formula; symmetry; system; theory; remark; result
single Ru atom adsorbed on Ti(0001) at a biaxial strain of −3%; -; -; RPBE; "the same calculation in r2SCAN+rVV10 missed its lab check on metal adatoms; the clean slab's structure differs between functionals"; adatom adsorption energy, E_ads = E(slab+atom) − E(slab) − E(atom) -6.416 eV
polar Pca2₁ ZrO2 with cation-site fractions of 12.5% Gd and 12.5% Ta; -; stress-free, one Zr24Gd4Ta4O64 SQS, most favourable unconstrained ferroelectric reversal path identified in a cell of 32 f.u.; DFT (r2SCAN); "not checked against measurements; the saddle is unconfirmed"; ΔEsw (switching barrier) 7.8 meV per formula unit
SiH3CH3 adsorbed on Si-terminated MnP-type RhSi(011) (axes b < a < c); -; -; r²SCAN+rVV10//rev-vdW-DF2; the same calculation in rev-vdW-DF2 missed its lab check; "chemisorption or physisorption energy (negative if bound) -0.58 eV; formation energy (gas-phase references: CH4, SiH4, H2) -0.33 eV"
rutile tin(IV) oxide; P42/mnm; complex of a vacant O site and H at an interstitial site (Va(O)–H(i)), charge +1, C2v symmetry, local vibrational mode: the 3rd highest of 3; DFT (r2SCAN); "the H fills the vacancy; may lie within the host's longitudinal optical band"; "proportion of the vibrational mode's kinetic energy localised on the hydrogen of the defect 0.94; angle between the c axis and the displacement of the defect H atom 90 degrees"
methylated a-SiO2 (SiOCH model) with 2.8 Si-CH3 and 1.4 OH per nm²; -; "reaction [C8H18O3P]* + Ru(tmm)(CO)3 → [C8H18O3P]Ru(tmm)(CO)2* + CO (Ru(tmm)(CO)3 = tricarbonyl(trimethylenemethane)ruthenium) at a full inhibitor layer of octylphosphonic acid (bound by OctPO3H2 + OH* → PC8H18O3* + H2O; 0.7 per nm²), 1.45 nm² supercell"; optB88-vdW//r²SCAN+rVV10; "not checked against measurements; one patch of a glass that a learned potential made; the slab may have a lower form"; energy change of reaction from isolated reactants to adsorbed products 0.76 eV
the gas-phase dissociative electron attachment e⁻ + GaH(OH2) → GaH⁻ + H2O; -; -; CCSD(T)//ωB97X-D3(BJ); not checked against measurements; reaction threshold energy from thermochemistry at 0 K 0.11 eV
amorphous HfO2 with 6.7 OH per nm²; -; "reaction C5H13O3Si* + H* → C5H14O3Si at a full inhibitor layer of trimethoxy(propyl)silane (bound by Si(nPr)(OMe)3 + H* → SiC5H13O2* + CH4O; 2.5 per nm²), 1.19 nm² cell"; HSE06-D3(BJ)//r²SCAN+rVV10; "r2SCAN+rVV10 missed its lab check on layers' densities and losses; one patch of a glass that a learned potential made"; "ΔE_rxn (adsorbed products) 1.07 eV; E_rxn, separated final state 2.20 eV; desorption energy of the gaseous by-product 1.13 eV"
Cu5 cluster adsorbed on monolayer WSe2; -; lowest-energy geometry found, no chemical reaction with the support; DFT (PBEsol); "the same calculation in r2SCAN+rVV10 missed its lab check; the flat form isn't level"; "Eb = [n E_adatom/slab − E_cluster/slab − (n − 1) E_slab]/n 1.00 eV; binding energy of one atom to the rest of the adsorbed cluster, relative to an isolated adatom (positive if bound) 1.53 eV; formation energy per atom with respect to bulk metal 1.70 eV; average binding energy per atom of the supported cluster, free-atom reference (positive = bound) 2.38 eV; energy cost of dividing into two surface-bound clusters with 3 and 2 atoms 1.83 eV"